Simulation summary

Q: What does optPBE-vdW give for Ti2FeIr2CuGa2 in P-4m2, tetragonal (ordering with P-4m2 symmetry, 100% of pairs unlike)?
A: The density of states within about 0.4 eV of the Fermi level is 0.583 states/eV per atom.

Task: estimate the OFR2 result for TaTiSi4 in P2/c, monoclinic (+1.5% biaxial strain parallel to (100)).
Answer: density of states within about 0.4 eV of the Fermi level 0.304 states/eV per atom

Q: What does revTPSS give for VO (vanadium monoxide) in P63mc, hexagonal?
A: The density of states within about 0.4 eV of the Fermi level is 1.024 states/eV per atom and the energy relative to the R-3m structure is 74.10 meV/atom.

Task: estimate the DFT (PBEsol) result for Ti2Ru4Ni2Al3Si in I4mm, tetragonal (-3% biaxial strain parallel to (001)).
Answer: density of states within about 0.4 eV of the Fermi level 0.490 states/eV per atom, energy relative to the unstrained cell 33.18 meV/atom and mean in-plane stress, positive in tension -13.73 GPa

Q: What does DFT (LDA) give for Fe4GaAl5 in P4/mmm (no spin)?
A: The density of states within about 0.4 eV of the Fermi level is 0.932 states/eV per atom.

Task: estimate the rev-vdW-DF2 result for Mo3VS8 in Imm2, orthorhombic.
Answer: density of states within about 0.4 eV of the Fermi level 0.304 states/eV per atom

Q: What does hybrid DFT (HSE06) give for Hf3Ru2Ni in I4/mmm (I4/mmm order with 67% unlike pairs)?
A: The density of states within about 0.4 eV of the Fermi level is 0.464 states/eV per atom.

Q: What does MS-B86bl give for La8Cu2Ag in C2/m, monoclinic?
A: The density of states within about 0.4 eV of the Fermi level is 1.068 states/eV per atom.

Q: What does DFT (r2SCAN) give for MgAg2TeSe4 in Imma, orthorhombic (ordering with Imma symmetry, 46% of pairs unlike)?
A: The density of states within about 0.4 eV of the Fermi level is 0.281 states/eV per atom.

Task: estimate the mBEEF result for β-tungsten oxide (W10O29) (shear strain of +3.6% between the [001] and [010] directions).
Answer: density of states within about 0.4 eV of the Fermi level 0.111 states/eV per atom

Task: estimate the PBEsol+SOC result for ZrCrRh2 in Pmmm.
Answer: density of states within about 0.4 eV of the Fermi level 0.875 states/eV per atom, largest spin moment on one atom 3.008 μB and largest orbital moment on one atom, in size 0.008 μB

Task: estimate the PBEsol+SOC result for WCr2PtC in P4/mmm, tetragonal (+0.5% biaxial strain parallel to (001)).
Answer: density of states within about 0.4 eV of the Fermi level 0.921 states/eV per atom, largest spin moment on one atom 1.307 μB and largest orbital moment on one atom, in size 0.009 μB